[LAK on r²SCAN+rVV10 geometries] P3̅m1 HfS₂ with Ta at 6.2×10²⁰ cm⁻³ on 4.17% of Hf sites, bulk, supercell with neutral dopants, fixed undoped r2SCAN+rVV10 lattice, Wyckoff site symmetry -3m, spin-orbit coupling omitted (remark: not checked against measurements; another form is close in energy, and other methods may prefer it): computed ε̄_d(maj) − EV of the in-gap Ta d level, majority spin = 1.24 eV, computed majority-spin in-gap Ta d level, bottom relative to E_VBM = 1.14 eV, computed top of the majority-spin Ta d level in the gap above the valence band edge = 1.27 eV, electron filling of the spin-majority Ta d-derived gap level = 100 %, fraction on Ta of the majority-spin Ta d level in the gap = 51 %